Simulation summary

Compound  System  Theory  Remark  Length of the Ru–O bond [angstrom]  min. Ru-Ru bond distance [angstrom]  Largest bonded Ru–Ru distance [angstrom]  Surface–adsorbate Ru–F bond length [angstrom]
Ru(0001) surface with a 1/4 ML p(2×2) oxygen adlayer in hcp hollow sites  surface Ru atom (bonded to O and 9 Ru, and to F of the adsorbate; 1.1 Å below the adsorbate-free surface's top heavy atom) beside reacted SF6 (split into F3S (with no bond to the surface) and 3 × F (on Ru)), coverage 0.99 per nm²  r²SCAN+rVV10  other products may be lower  2.00  2.57  2.80  2.21